Simulation summary

We ran DFT (r2SCAN) on RhTaZn₂ (space group P4mm) and found that its average DOS within approximately ±0.2 eV of the Fermi level is 0.319 states/eV per atom, its average Fermi velocity is 3.049 10⁵ m/s, its orientationally averaged unscreened plasma frequency is 2.737 eV, its intraband plasma energy for polarisation parallel to the basal plane is 2.642 eV, its Drude plasma frequency for light polarized along c is 2.920 eV and its orientationally averaged ρλ figure of merit is 30.75 10⁻¹⁶ Ω m².

When As₂LaNiPd (space group I4̄m2) (under biaxial strain of +0.5% in the (110) plane) is calculated with hybrid DFT (HSE06), the average DOS within approximately ±0.2 eV of the Fermi level is 0.273 states/eV per atom, the E(ε) − E(0) is 0.523 meV per atom and the mean biaxial stress (tension positive) is 0.798 GPa.

When Ir₂Ni (space group P3̄m1) is calculated with DFT (LDA), the average DOS within approximately ±0.2 eV of the Fermi level is 1.326 states/eV per atom, the average Fermi velocity is 3.862 10⁵ m/s and the maximum local spin moment is 0.000 μ_B.

When LaAg2Al2 (space group I4/mmm) (on the lattice of LaAg2Sn2) is calculated with hybrid DFT (HSE06), the average DOS within approximately ±0.2 eV of the Fermi level is 0.676 states/eV per atom.